Computed values

* Rb2AgCl3 (space group Pnma): r2SCAN+rVV10 energy of formation -1.8 eV per atom
* Ti2Be2C3 (space group R-3m): r2SCAN meta-GGA energy of formation -0.7 eV per atom
* ThRhBC (space group P4/nmm): r2SCAN meta-GGA energy of formation -0.7 eV per atom
* LiTlP2S6 (space group P312): optB86b-vdW energy of formation -0.4 eV per atom
* sulvanite-type Cu3VSe4: r2SCAN meta-GGA energy of formation -0.6 eV per atom
* Gd3Y2Pt2Pb (space group Fmm2): r2SCAN meta-GGA energy of formation -0.9 eV per atom
* Mg5SiAs2 (space group R-3m): r2SCAN meta-GGA energy of formation -0.5 eV per atom
* CaUSi (space group P4/nmm): r2SCAN meta-GGA energy of formation -0.3 eV per atom